DFT results

With DFT-PBEsol, we obtain for InGa₅Al₂As₈ (space group Pm, #6) a directional harmonic mean hole mass ⟨1/m_h*⟩⁻¹ of 0.115 m0 and a ΔH_mix relative to Ga₃AlAs₄ (Pm) and In₃AlAs₄ (Pm) of 7.148 meV atom⁻¹.